Relaxed structures from a DFT study of Sr on Al's site in Ga7AlAs8 (F-43m)

They can include metastable forms and reference structures, such as a clean host or a free molecule. Learned potentials proposed many of the starting structures, and made any amorphous part.

A periodic cell (Al7As64Ga56Sr, atomic moments summing to 0.6 μB), relaxed in r2SCAN:
128
Lattice="-11.3396 0 11.3396 0 11.3396 11.3396 -11.3396 11.3396 0" pbc="T T T"
As -1.427 1.413 1.405
As -4.244 4.252 1.421
As -7.077 7.085 1.423
As -9.919 9.919 1.416
Ga -2.833 -0.001 2.833
Ga -5.659 2.834 2.843
Ga -0.017 2.82 2.829
Ga -8.498 5.668 2.841
Ga -11.333 8.507 2.84
Ga -8.497 11.322 2.834
As -12.75 9.93 4.246
As -9.989 12.681 4.244
As -4.241 1.417 4.263
As -7.077 4.252 4.258
As -1.405 4.25 4.261
As -9.918 7.085 4.257
As -4.243 7.079 4.26
As -7.08 9.911 4.256
Ga -8.496 2.834 5.674
Ga -11.342 5.67 5.673
Al -5.661 5.665 5.675
Ga -14.148 8.515 5.656
Ga -8.501 8.496 5.678
Ga -2.821 8.493 5.674
Ga -16.993 11.337 5.685
Al -11.367 11.3 5.69
Ga -5.66 11.325 5.668
Ga -8.579 14.047 5.703
Ga -14.161 14.17 5.682
Ga -11.32 16.998 5.678
As -7.073 1.42 7.093
As -9.918 4.252 7.089
As -4.241 4.252 7.092
As -12.756 7.087 7.09
As -7.076 7.08 7.091
As -1.401 7.078 7.093
As -15.554 9.94 7.098
As -9.917 9.914 7.095
As -4.239 9.913 7.092
As -7.057 12.742 7.106
As -12.729 12.766 7.098
As -9.876 15.61 7.101
Ga -8.5 5.667 8.507
Ga -11.332 8.495 8.508
Ga -5.658 8.493 8.509
Ga -19.835 11.347 8.506
Ga -8.492 11.323 8.512
Ga -14.142 11.353 8.516
Ga -16.991 14.17 8.512
Ga -11.304 14.173 8.518
Ga -14.159 16.999 8.513
Ga -11.336 19.847 8.514
Ga -16.941 8.601 8.604
Ga -8.513 17.048 8.595
As -9.928 1.417 9.911
As -7.077 4.249 9.924
As -12.791 4.254 9.886
As -15.562 7.086 9.937
As -9.915 7.083 9.928
As -4.238 7.079 9.93
As -12.738 9.918 9.936
As -7.077 9.908 9.929
As -1.416 9.925 9.921
As -9.896 12.749 9.938
As -4.255 12.743 9.928
As -15.568 12.759 9.931
As -12.729 15.59 9.926
As -7.064 15.584 9.927
As -18.426 9.971 9.968
As -9.96 18.438 9.976
Ga -8.501 2.823 11.321
Ga -16.999 5.675 11.341
Al -11.395 5.676 11.279
Ga -19.83 8.507 11.347
Ga -22.674 11.34 11.337
Al -16.969 11.328 11.335
Al -5.672 11.345 11.333
Ga -14.14 14.168 11.342
Ga -16.995 16.995 11.345
Ga -14.163 19.848 11.344
Ga -14.148 8.495 11.359
Ga -8.488 8.49 11.351
Ga -11.319 11.331 11.352
Ga -8.482 14.176 11.354
Al -11.341 17.005 11.365
As -10.013 4.228 12.662
As -4.243 9.95 12.726
As -18.422 12.702 12.705
As -12.732 18.436 12.745
As -12.73 7.082 12.775
As -7.05 7.084 12.778
As -15.573 9.914 12.764
As -9.895 9.914 12.772
As -12.733 12.749 12.77
As -7.073 12.75 12.769
As -15.541 15.607 12.757
As -9.912 15.59 12.763
Ga -8.603 5.654 14.041
Ga -16.898 14.065 14.08
Ga -14.164 5.668 14.179
Ga -16.995 8.498 14.177
Ga -11.3 8.49 14.191
Ga -14.146 11.317 14.181
Ga -8.478 11.33 14.195
Ga -11.324 14.178 14.19
Ga -14.132 17.06 14.187
Ga -16.915 19.859 14.183
As -18.885 15.025 15.061
As -9.865 7.072 15.629
As -12.732 9.903 15.6
As -7.055 9.906 15.605
As -15.548 12.736 15.614
As -9.909 12.751 15.598
As -12.755 15.589 15.598
As -15.498 18.478 15.566
Sr -17.671 16.962 16.729
Al -11.359 11.368 17.004
Ga -8.519 8.586 17.081
Ga -14.185 14.209 17.061
As -9.974 9.979 18.443
As -12.761 12.761 18.422
As -15.632 15.616 18.389
As -18.583 18.706 18.733
Ga -14.169 11.347 19.844
Ga -16.942 14.193 19.834
Ga -11.349 14.178 19.837
Ga -14.214 16.983 19.792
Ga -14.179 14.175 22.664

A periodic cell (Al7As64Ga56Sr, charge -1), relaxed in r2SCAN:
128
Lattice="-11.3396 0 11.3396 0 11.3396 11.3396 -11.3396 11.3396 0" pbc="T T T"
Ga -2.835 2.829 0.005
Ga -8.514 8.504 0.014
As -1.426 1.41 1.429
As -4.264 4.244 1.423
As -7.094 7.075 1.426
As -9.936 9.911 1.432
Ga -2.84 5.658 2.842
Ga -5.676 8.498 2.84
Ga -8.513 11.33 2.84
Ga -11.342 14.169 2.837
As -9.901 12.775 4.248
As -4.258 1.406 4.259
As -7.092 4.245 4.264
As -1.421 4.244 4.265
As -9.931 7.08 4.254
As -4.258 7.078 4.26
As -7.091 9.914 4.263
As -12.666 10.016 4.288
Al -5.678 5.666 5.677
Ga -8.515 8.498 5.677
Ga -2.839 8.498 5.679
Ga -14.081 8.591 5.695
Ga -5.674 11.345 5.675
Al -11.281 11.406 5.683
Ga -14.18 14.163 5.68
Ga -11.334 17.003 5.679
As -7.092 1.401 7.093
As -9.935 4.245 7.09
As -4.263 4.246 7.092
As -12.775 7.06 7.108
As -7.096 7.077 7.096
As -1.424 7.075 7.096
As -15.621 9.891 7.111
As -9.932 9.922 7.09
As -4.262 9.915 7.093
As -12.761 12.746 7.099
As -7.093 12.756 7.096
As -9.923 15.58 7.097
Ga -8.513 5.658 8.514
Ga -11.346 8.494 8.505
Ga -5.676 8.498 8.516
Ga -0.011 8.503 8.516
Ga -14.184 11.32 8.507
Ga -8.504 11.328 8.505
Ga -2.839 11.331 8.515
Ga -17.015 14.164 8.513
Ga -11.347 14.168 8.508
Ga -14.178 16.996 8.517
Ga -8.526 17.015 8.528
As -9.929 1.411 9.931
As -7.088 4.245 9.936
As -15.601 7.072 9.912
As -9.924 7.087 9.928
As -4.253 7.08 9.932
As -12.765 9.906 9.931
As -7.09 9.922 9.933
As -1.43 9.911 9.937
As -15.59 12.746 9.926
As -9.926 12.746 9.927
As -4.246 12.773 9.907
As -12.754 15.579 9.933
As -7.095 15.58 9.925
As -9.918 18.434 9.921
As -12.735 4.245 9.957
As -18.439 9.947 9.97
Al -11.343 5.672 11.345
Ga -14.193 8.483 11.343
Ga -8.502 8.495 11.35
Al -17.013 11.342 11.349
Ga -11.344 11.329 11.346
Al -5.682 11.404 11.284
Ga -14.181 14.166 11.348
Ga -8.507 14.168 11.349
Al -11.29 16.997 11.29
Ga -5.677 17.002 11.336
Ga -11.348 22.672 11.349
Ga -19.855 14.165 11.352
Ga -17.007 17.005 11.356
Ga -14.18 19.839 11.366
As -9.954 4.246 12.738
As -4.288 10.015 12.668
As -18.441 12.723 12.744
As -12.677 18.385 12.677
As -12.763 7.078 12.765
As -7.105 7.06 12.778
As -15.602 9.916 12.757
As -9.93 9.907 12.767
As -12.765 12.741 12.767
As -7.098 12.745 12.762
As -15.617 15.558 12.775
As -9.933 15.58 12.755
Ga -5.692 8.591 14.084
Ga -14.095 16.966 14.097
Ga -11.341 8.483 14.195
Ga -14.19 11.327 14.191
Ga -8.505 11.32 14.187
Ga -17.081 14.144 14.184
Ga -11.346 14.166 14.184
Ga -5.678 14.163 14.181
Ga -19.861 16.928 14.188
Ga -8.516 16.996 14.178
Ga -11.365 19.839 14.18
Ga -14.178 22.66 14.179
As -14.903 19.104 14.904
As -9.91 7.072 15.603
As -12.756 9.915 15.603
As -7.108 9.891 15.623
As -9.924 12.745 15.593
As -15.596 12.76 15.598
As -18.463 15.535 15.58
As -12.773 15.558 15.619
Sr -16.61 17.511 16.619
Al -11.348 11.341 17.014
Ga -19.837 14.179 16.996
Ga -8.511 14.163 17.018
Ga -11.354 17.005 17.008
Ga -17.011 22.66 17.013
Ga -14.182 14.142 17.084
Ga -19.885 19.841 17.089
As -9.968 9.947 18.44
As -12.741 12.722 18.442
As -15.575 15.531 18.47
As -18.525 18.467 18.528
Ga -16.993 14.176 19.843
Ga -11.349 14.165 19.856
Ga -14.185 16.927 19.865
Ga -17.087 19.841 19.888
Ga -19.856 22.667 19.858

A periodic cell (Al3As32Ga28Sr, charge -1), relaxed in r2SCAN:
64
Lattice="0 11.3396 0 -11.3396 0 0 0 0 11.3396" pbc="T T T"
Al -0.039 5.672 0.037
Ga -2.822 8.497 0.004
Al -5.644 11.28 0.033
As -7.071 1.384 1.326
As -9.932 4.241 1.323
As -1.399 1.393 1.395
As -4.206 4.268 1.372
As -7.046 7.101 1.373
As -9.917 9.915 1.397
As -4.255 9.864 1.449
As -1.454 7.066 1.45
Ga -5.633 2.777 2.692
Ga -8.541 5.676 2.693
Ga -11.32 2.837 2.778
Ga -0.008 8.498 2.817
Ga -8.479 11.338 2.78
Ga -2.821 11.306 2.816
Ga -2.924 5.725 2.918
Ga -5.591 8.388 2.918
As -7.215 4.098 3.88
As -9.99 1.327 4.189
As -4.211 1.438 4.206
As -1.377 4.267 4.2
As -9.876 7.105 4.206
As -7.048 9.937 4.198
As -1.451 9.866 4.25
As -4.447 6.868 4.446
Ga -8.535 2.769 5.458
Ga -5.624 0.01 5.619
Ga -2.695 2.775 5.627
Ga -11.295 5.681 5.62
Ga -2.92 8.39 5.587
Ga -8.546 8.629 5.628
Al -0.037 11.281 5.641
Sr -6.358 4.97 6.358
As -7.016 1.481 7.015
As -9.826 4.292 7.019
As -1.375 7.102 7.042
As -4.202 9.939 7.043
As -1.329 1.384 7.069
As -9.939 9.989 7.073
As -3.879 4.095 7.212
As -7.228 7.447 7.218
Ga -8.448 0.057 8.444
Ga -11.26 2.866 8.445
Ga -5.46 2.77 8.533
Ga -2.695 5.678 8.536
Ga -8.55 5.861 8.537
Ga -11.326 8.526 8.475
Ga -5.635 8.628 8.534
Ga -2.784 11.338 8.475
As -7.024 4.294 9.818
As -9.881 1.433 9.879
As -1.327 4.243 9.93
As -4.212 7.106 9.869
As -1.402 9.915 9.914
As -7.075 9.988 9.933
As -4.191 1.327 9.988
As -9.995 7.125 9.991
Ga -11.305 0.004 11.302
Ga -2.781 2.838 11.317
Ga -8.444 2.867 11.254
Ga -5.626 5.683 11.288
Ga -8.477 8.527 11.32

A periodic cell (Al3As32Ga28Sr, charge -1), relaxed in r2SCAN with forces of up to 0.28 eV/Å left:
64
Lattice="0 11.3396 0 -11.3396 0 0 0 0 11.3396" pbc="T T T"
Al -0.027 5.697 0.035
Ga -2.815 8.522 0.011
Al -5.641 11.295 0.042
As -7.067 1.398 1.331
As -9.946 4.272 1.346
As -1.396 1.425 1.413
As -4.207 4.278 1.383
As -7.057 7.128 1.384
As -1.432 7.098 1.447
As -9.91 9.948 1.415
As -4.239 9.897 1.456
Ga -5.628 2.787 2.707
Ga -8.547 5.711 2.712
Ga -8.475 0.034 2.806
Ga -2.817 0.005 2.832
Ga -11.317 2.858 2.811
Ga -11.333 8.523 2.828
Ga -2.88 5.73 2.892
Ga -5.61 8.454 2.899
As -7.301 4.034 3.854
As -9.987 1.352 4.224
As -4.212 1.466 4.237
As -1.373 4.291 4.233
As -9.876 7.129 4.236
As -7.054 9.968 4.231
As -1.441 9.896 4.251
As -4.36 6.973 4.371
Ga -8.541 2.794 5.529
Ga -2.889 8.455 5.621
Ga -5.631 0.041 5.653
Ga -2.705 2.811 5.662
Ga -11.296 5.709 5.654
Ga -8.536 8.638 5.663
Al -0.034 11.3 5.656
Sr -6.151 5.135 6.14
As -9.833 4.308 7.04
As -1.321 1.41 7.08
As -7.032 1.497 7.051
As -1.378 7.129 7.069
As -9.938 10.006 7.089
As -4.205 9.972 7.073
As -3.892 4.073 7.292
As -7.23 7.443 7.256
Ga -2.78 0.038 8.496
Ga -8.461 0.069 8.471
Ga -11.268 2.892 8.468
Ga -8.519 5.831 8.536
Ga -11.316 8.548 8.5
Ga -5.521 2.8 8.559
Ga -2.712 5.709 8.556
Ga -5.632 8.64 8.556
As -9.884 1.462 9.902
As -7.029 4.31 9.856
As -1.331 4.275 9.945
As -4.219 7.126 9.896
As -1.397 9.945 9.931
As -7.073 10.007 9.944
As -4.21 1.353 9.998
As -9.97 7.131 9.986
Ga -11.306 0.032 11.325
Ga -8.455 2.895 11.289
Ga -2.783 2.854 11.32
Ga -5.633 5.7 11.319
Ga -8.485 8.554 11.326

A periodic cell (Al7As64Ga56Sr, atomic moments summing to 0.6 μB), relaxed in r2SCAN:
128
Lattice="-11.3396 0 11.3396 0 11.3396 11.3396 -11.3396 11.3396 0" pbc="T T T"
As -1.42 1.409 1.421
As -4.255 4.258 1.419
As -7.084 7.091 1.416
As -9.929 9.911 1.414
Ga -5.672 2.835 2.838
Ga -8.501 5.674 2.836
Ga -8.512 11.329 2.826
As -1.423 4.259 4.247
As -9.983 12.699 4.234
As -4.258 1.413 4.25
As -7.084 4.259 4.254
As -9.922 7.09 4.253
As -4.256 7.097 4.25
As -12.762 9.913 4.251
As -7.086 9.93 4.251
Ga -8.596 14.145 5.615
Ga -8.501 2.837 5.667
Ga -2.843 2.838 5.663
Ga -11.34 5.675 5.676
Al -5.673 5.682 5.665
Ga -8.506 8.513 5.669
Al -11.381 11.321 5.67
As -7.089 1.415 7.082
As -9.92 4.258 7.084
As -4.261 4.261 7.076
As -12.751 7.122 7.071
As -7.088 7.097 7.082
As -1.423 7.093 7.08
As -15.599 9.913 7.077
As -9.919 9.943 7.075
As -4.259 9.929 7.08
As -12.767 12.763 7.083
As -7.092 12.793 7.057
As -9.922 15.612 7.079
Ga -11.327 2.846 8.515
Ga -5.674 2.84 8.495
Ga -8.505 5.683 8.501
Ga -2.843 5.675 8.496
Ga -11.329 8.53 8.498
Ga -5.676 8.513 8.503
Ga -14.187 11.341 8.489
Ga -2.829 11.315 8.511
Ga -8.508 11.363 8.496
Ga -11.345 14.189 8.49
Ga -11.337 19.838 8.503
Ga -14.06 5.758 8.616
Ga -5.68 14.079 8.624
As -9.923 1.412 9.921
As -7.091 4.259 9.915
As -15.61 7.121 9.923
As -9.917 7.11 9.913
As -4.259 7.092 9.916
As -18.433 9.925 9.927
As -12.758 9.939 9.916
As -7.086 9.945 9.911
As -1.414 9.908 9.928
As -15.593 12.764 9.909
As -9.923 12.776 9.914
As -12.762 15.601 9.913
As -7.094 15.617 9.912
As -9.943 18.424 9.942
As -12.695 4.268 9.986
As -4.232 12.681 10
Ga -8.514 2.846 11.331
Ga -17.002 5.676 11.338
Al -11.329 5.718 11.35
Ga -5.683 5.68 11.336
Ga -14.179 8.53 11.342
Ga -8.502 8.53 11.326
Al -17.007 11.33 11.302
Ga -0.002 11.338 11.34
Ga -11.34 11.355 11.333
Ga -14.184 14.19 11.329
Ga -8.5 14.182 11.339
Al -11.345 17.005 11.339
Ga -14.179 19.837 11.345
Ga -8.507 19.843 11.335
Ga -14.163 2.843 11.355
Al -5.68 11.302 11.39
As -9.972 4.261 12.708
As -7.089 7.114 12.743
As -18.446 12.705 12.697
As -12.758 12.776 12.748
As -12.744 18.423 12.741
As -12.767 7.113 12.76
As -15.599 9.943 12.754
As -9.926 9.939 12.751
As -4.257 9.9 12.768
As -7.09 12.76 12.762
As -15.594 15.612 12.752
As -9.917 15.599 12.753
Ga -8.603 5.729 14.074
Ga -17.052 14.147 14.079
Ga -11.347 2.844 14.166
Ga -14.176 5.683 14.172
Ga -17.006 8.515 14.17
Ga -11.352 8.531 14.174
Ga -8.497 11.338 14.179
Ga -14.177 11.363 14.163
Ga -11.332 14.182 14.171
Ga -14.191 17.076 14.17
Ga -16.984 19.821 14.201
Ga -11.349 19.84 14.174
Ga -14.183 22.666 14.176
As -18.737 15.386 15.271
As -9.937 7.115 15.589
As -12.767 9.946 15.589
As -7.086 9.912 15.59
As -15.617 12.789 15.578
As -9.916 12.76 15.587
As -12.756 15.617 15.573
As -15.596 18.42 15.59
Ga -11.343 5.681 16.995
Ga -14.175 8.515 17.002
Al -11.298 11.313 16.996
Ga -5.675 11.331 17.005
Ga -17.01 11.352 17.005
Ga -14.06 14.091 16.976
Ga -19.836 19.844 17.029
Ga -14.209 19.838 16.959
Sr -16.918 16.365 17.19
As -9.925 9.915 18.426
As -12.692 12.692 18.444
As -18.461 18.469 18.445
As -15.059 15.128 18.946
Ga -8.506 11.333 19.838
Ga -19.855 17.081 19.832
Ga -17.057 19.858 19.821

A periodic cell (Al7As64Ga56Sr, atomic moments summing to 0.5 μB), relaxed in r2SCAN:
128
Lattice="-11.3396 0 11.3396 0 11.3396 11.3396 -11.3396 11.3396 0" pbc="T T T"
Ga -2.826 2.841 0.015
As -1.425 1.403 1.426
As -4.253 4.254 1.425
As -7.084 7.089 1.424
As -9.934 9.906 1.418
Ga -5.67 2.832 2.844
Ga -0.015 2.841 2.825
Ga -8.501 5.669 2.843
Ga -8.514 11.318 2.829
As -10.003 12.677 4.233
As -4.256 1.41 4.257
As -7.082 4.255 4.261
As -1.424 4.254 4.254
As -9.92 7.087 4.258
As -4.254 7.092 4.255
As -12.774 9.894 4.259
As -7.086 9.925 4.256
Ga -8.501 2.833 5.674
Ga -2.842 2.832 5.671
Ga -11.338 5.673 5.682
Al -5.672 5.678 5.671
Ga -8.507 8.509 5.676
Al -11.394 11.3 5.682
Ga -8.625 14.096 5.656
As -7.087 1.413 7.088
As -9.92 4.254 7.092
As -4.26 4.256 7.082
As -12.745 7.112 7.085
As -7.087 7.092 7.088
As -1.423 7.088 7.087
As -15.597 9.908 7.085
As -9.916 9.939 7.085
As -4.256 9.925 7.088
As -12.766 12.757 7.09
As -7.073 12.791 7.078
As -9.919 15.613 7.091
Ga -11.335 2.845 8.519
Ga -5.671 2.833 8.501
Ga -8.506 5.678 8.506
Ga -2.842 5.668 8.502
Ga -11.328 8.526 8.504
Ga -5.675 8.508 8.508
Ga -14.183 11.334 8.497
Ga -2.828 11.321 8.515
Ga -8.504 11.359 8.506
Ga -11.343 14.179 8.499
Ga -11.338 19.838 8.51
Ga -14.069 5.741 8.613
Ga -5.642 14.105 8.62
As -9.925 1.41 9.925
As -7.09 4.254 9.919
As -15.6 7.116 9.937
As -9.917 7.104 9.919
As -4.257 7.087 9.922
As -18.435 9.917 9.931
As -12.754 9.935 9.924
As -7.083 9.939 9.918
As -1.417 9.906 9.934
As -15.591 12.756 9.915
As -9.919 12.771 9.922
As -12.758 15.594 9.917
As -7.087 15.61 9.92
As -9.948 18.423 9.95
As -12.706 4.263 9.983
As -4.233 12.679 10.002
Ga -8.518 2.845 11.333
Ga -17 5.676 11.345
Al -11.345 5.713 11.341
Ga -5.681 5.671 11.338
Ga -8.504 8.526 11.329
Al -17.003 11.315 11.301
Ga -11.338 11.352 11.34
Ga -14.177 14.178 11.331
Ga -8.496 14.181 11.345
Al -11.346 16.999 11.347
Ga -8.508 19.838 11.342
Ga -11.344 22.675 11.344
Ga -14.177 8.529 11.351
Al -5.678 11.302 11.393
Ga -14.179 19.834 11.353
As -9.983 4.265 12.704
As -7.08 7.114 12.745
As -18.448 12.694 12.694
As -12.747 18.416 12.748
As -12.765 7.11 12.766
As -15.595 9.942 12.764
As -9.923 9.935 12.757
As -4.258 9.896 12.774
As -12.754 12.771 12.757
As -7.089 12.756 12.768
As -15.581 15.609 12.752
As -9.916 15.595 12.759
Ga -8.615 5.75 14.066
Ga -17 14.105 14.064
Ga -14.175 5.679 14.176
Ga -17.004 8.511 14.175
Ga -11.351 8.529 14.178
Ga -8.494 11.334 14.186
Ga -14.171 11.359 14.174
Ga -11.328 14.18 14.18
Ga -14.184 17.067 14.189
Ga -16.972 19.814 14.217
Ga -11.351 19.833 14.181
Ga -14.183 22.659 14.184
As -18.875 15.216 15.132
As -9.935 7.117 15.604
As -12.763 9.941 15.598
As -7.083 9.907 15.599
As -15.597 12.784 15.604
As -9.913 12.755 15.593
As -12.752 15.607 15.585
As -15.61 18.388 15.612
Ga -11.344 5.675 17.001
Ga -14.174 8.511 17.008
Ga -17.009 11.345 17.01
Al -11.302 11.317 17.005
Ga -14.067 14.115 17.016
Ga -19.831 19.849 17.049
Ga -14.216 19.812 16.979
Ga -17.012 22.667 17.014
Sr -17.104 16.295 17.064
As -9.929 9.917 18.435
As -12.695 12.694 18.448
As -18.452 18.468 18.458
As -15.166 15.253 18.843
Ga -17.043 19.849 19.836
Ga -19.845 22.672 19.846
Ga -19.845 17.08 19.852

A periodic cell (Al3As32Ga28Sr, atomic moments summing to 0.6 μB), relaxed in r2SCAN with forces of up to 0.24 eV/Å left:
64
Lattice="0 11.3396 0 -11.3396 0 0 0 0 11.3396" pbc="T T T"
Al -0.103 5.652 0.031
Ga -2.801 8.501 0.016
Al -5.646 11.306 0.005
As -9.978 4.23 1.335
As -7.084 1.364 1.354
As -1.415 1.401 1.402
As -4.21 4.261 1.377
As -7.059 7.091 1.39
As -9.917 9.911 1.41
As -4.237 9.905 1.413
As -1.444 7.076 1.471
Ga -5.54 2.715 2.704
Ga -8.531 5.644 2.7
Ga -0.002 2.825 2.812
Ga -11.307 8.479 2.835
Ga -8.502 11.332 2.817
Ga -2.797 11.292 2.824
Ga -2.889 5.699 2.899
Ga -5.6 8.463 2.854
As -7.361 3.824 3.793
As -10.019 1.318 4.229
As -4.192 1.389 4.245
As -1.399 4.252 4.237
As -1.433 9.845 4.246
As -7.059 9.933 4.222
As -4.372 6.985 4.335
As -9.847 7.059 4.252
Ga -5.657 0.002 5.648
Ga -8.573 2.702 5.593
Ga -2.886 8.423 5.617
Ga -2.797 2.836 5.679
Ga -11.326 5.673 5.651
Ga -8.546 8.63 5.655
Al -0.102 11.302 5.664
Sr -6.534 5.493 5.907
As -9.864 4.268 7.049
As -7.057 1.431 7.06
As -1.395 1.432 7.092
As -4.174 4.238 7.074
As -1.401 7.083 7.07
As -4.205 9.943 7.055
As -9.986 9.988 7.085
As -7.443 7.585 7.554
Ga -8.475 0.005 8.475
Ga -2.807 0.012 8.501
Ga -11.279 2.827 8.486
Ga -5.561 2.829 8.481
Ga -2.784 5.618 8.476
Ga -0.002 8.508 8.497
Ga -8.595 5.709 8.639
Ga -5.525 8.589 8.582
As -9.891 1.401 9.906
As -4.241 1.38 9.94
As -1.383 4.223 9.891
As -7.056 4.253 9.888
As -4.18 7.06 9.92
As -7.077 9.949 9.942
As -1.408 9.923 9.921
As -10.027 7.093 10.018
Ga -8.482 2.833 11.304
Ga -2.807 2.823 11.306
Ga -5.655 5.672 11.314
Ga -8.498 8.504 11.334
Ga -11.326 11.338 11.329

A periodic cell (Al7As64Ga56Sr, atomic moments summing to 0.6 μB), relaxed in r2SCAN:
128
Lattice="-11.3396 0 11.3396 0 11.3396 11.3396 -11.3396 11.3396 0" pbc="T T T"
Ga -8.508 8.512 0.02
As -1.436 1.404 1.415
As -4.248 4.255 1.419
As -7.086 7.088 1.423
As -9.944 9.912 1.424
Ga -5.667 2.84 2.84
Ga -0.016 2.828 2.818
Ga -8.508 5.668 2.838
Ga -8.511 11.321 2.828
As -4.248 7.087 4.249
As -7.085 9.917 4.248
As -10.009 12.675 4.229
As -4.251 1.416 4.255
As -7.084 4.257 4.255
As -1.41 4.254 4.251
As -9.927 7.081 4.254
As -12.791 9.893 4.258
Ga -8.56 14.052 5.61
Ga -8.506 2.84 5.668
Ga -2.833 2.839 5.67
Al -5.67 5.677 5.666
Ga -8.508 8.501 5.666
Ga -17.011 11.346 5.681
Al -11.392 11.292 5.673
As -7.088 1.423 7.089
As -9.926 4.252 7.084
As -4.254 4.259 7.077
As -12.77 7.083 7.082
As -7.088 7.085 7.083
As -1.412 7.084 7.082
As -15.558 9.941 7.075
As -9.924 9.92 7.078
As -4.248 9.915 7.079
As -12.74 12.774 7.082
As -7.066 12.762 7.08
As -9.866 15.61 7.057
Ga -8.505 0.009 8.509
Ga -8.506 5.667 8.499
Ga -2.833 5.665 8.5
Ga -11.34 8.498 8.488
Ga -5.666 8.499 8.499
Ga -0.021 8.518 8.509
Ga -8.493 11.337 8.487
Ga -2.843 11.338 8.506
Ga -14.149 11.358 8.502
Ga -17.001 14.177 8.502
Ga -11.304 14.183 8.493
Ga -16.901 8.618 8.619
Ga -8.584 17.037 8.637
As -9.932 1.415 9.922
As -12.761 4.244 9.924
As -7.085 4.248 9.916
As -15.553 7.072 9.939
As -9.923 7.088 9.91
As -4.25 7.081 9.918
As -12.739 9.928 9.916
As -7.083 9.919 9.912
As -1.435 9.921 9.931
As -4.257 12.73 9.944
As -15.575 12.764 9.915
As -9.9 12.761 9.911
As -12.736 15.595 9.904
As -7.057 15.593 9.91
As -18.428 9.976 9.981
As -10.013 18.449 10.009
Ga -8.506 2.831 11.33
Ga -17.005 5.681 11.346
Al -11.371 5.682 11.298
Ga -14.149 8.513 11.347
Ga -8.496 8.498 11.326
Ga -11.324 11.346 11.33
Al -5.686 11.337 11.345
Ga -0.008 11.337 11.34
Al -16.976 11.352 11.34
Ga -14.148 14.179 11.32
Ga -8.495 14.188 11.333
Ga -2.84 14.17 11.334
Ga -17.008 16.999 11.335
Ga -2.849 8.502 11.352
Al -11.397 17.003 11.395
As -9.993 4.242 12.684
As -9.903 9.926 12.746
As -4.272 9.929 12.745
As -18.435 12.704 12.709
As -12.74 12.757 12.747
As -15.562 15.595 12.737
As -12.74 7.091 12.763
As -7.073 7.09 12.75
As -15.578 9.922 12.752
As -7.087 12.769 12.758
As -9.923 15.597 12.753
As -12.797 18.422 12.788
Ga -8.553 5.646 14.062
Ga -16.92 14.065 14.067
Ga -14.167 5.676 14.172
Ga -16.999 8.509 14.17
Ga -11.31 8.51 14.167
Ga -14.147 11.325 14.166
Ga -8.5 11.351 14.173
Ga -11.339 14.187 14.173
Ga -14.223 17.039 14.227
Ga -16.951 19.821 14.191
Ga -11.36 19.833 14.185
Ga -14.187 22.66 14.175
As -18.707 15.195 15.176
As -9.885 7.073 15.592
As -12.735 9.913 15.588
As -7.069 9.931 15.579
As -15.554 12.734 15.595
As -9.923 12.767 15.586
As -12.766 15.592 15.59
As -15.663 18.376 15.637
Ga -11.331 5.674 17.005
Ga -14.166 8.505 17
Ga -8.575 8.625 16.997
Ga -17.002 11.335 16.997
Al -11.375 11.387 16.993
Ga -14.164 14.183 17.037
Ga -11.353 17.007 17.01
Ga -14.218 19.788 16.967
Sr -17.788 16.966 17.168
As -9.998 9.996 18.433
As -12.765 12.754 18.436
As -15.55 15.574 18.425
As -18.807 18.936 18.909
Ga -16.922 14.173 19.831
Ga -11.346 14.175 19.842
Ga -14.166 16.963 19.824

A periodic cell (Al3As32Ga28Sr, net moment 1 μB), relaxed in HSE06:
64
Lattice="0 11.3396 0 -11.3396 0 0 0 0 11.3396" pbc="T T T"
Al -0.004 5.705 0.017
Ga -2.819 8.547 0.027
Al -5.658 11.268 0
As -7.088 1.359 1.339
As -1.412 1.437 1.419
As -9.939 4.265 1.379
As -4.22 4.3 1.406
As -1.407 7.111 1.421
As -7.045 7.15 1.383
As -9.924 9.938 1.41
As -4.237 9.938 1.456
Ga -5.638 2.78 2.695
Ga -8.58 5.832 2.734
Ga -0.002 2.856 2.833
Ga -0.014 8.541 2.838
Ga -8.496 11.336 2.826
Ga -2.837 0.047 2.853
Ga -2.845 5.761 2.869
Ga -5.606 8.496 2.883
As -7.638 3.815 3.676
As -10.018 1.322 4.232
As -1.403 4.288 4.243
As -4.252 1.495 4.284
As -4.315 7.03 4.314
As -9.921 7.156 4.28
As -7.067 9.945 4.251
As -1.467 9.912 4.254
Sr -5.941 4.918 5.646
Ga -2.885 8.467 5.638
Ga -5.655 0.021 5.665
Ga -8.65 2.738 5.653
Ga -2.726 2.835 5.713
Ga -11.324 5.689 5.665
Ga -8.473 8.554 5.716
Al -0.036 11.259 5.678
As -1.35 1.38 7.096
As -7.043 1.494 7.066
As -9.89 4.296 7.087
As -1.379 7.138 7.078
As -7.074 7.156 7.09
As -4.237 9.941 7.08
As -9.893 9.969 7.1
As -3.911 4.112 7.387
Ga -2.819 0.01 8.502
Ga -8.479 0.066 8.495
Ga -11.31 2.859 8.494
Ga -8.48 5.782 8.506
Ga -11.306 8.546 8.508
Ga -5.675 8.531 8.488
Ga -5.58 2.82 8.591
Ga -2.709 5.776 8.608
As -9.905 1.452 9.921
As -7.066 4.289 9.893
As -9.939 7.107 9.948
As -4.238 7.146 9.938
As -7.084 9.948 9.891
As -1.402 9.943 9.927
As -4.233 1.357 9.988
As -1.353 4.26 9.964
Ga -11.328 0.028 11.334
Ga -8.474 2.869 11.314
Ga -2.823 2.851 11.337
Ga -5.651 5.689 11.321
Ga -8.5 8.543 11.316
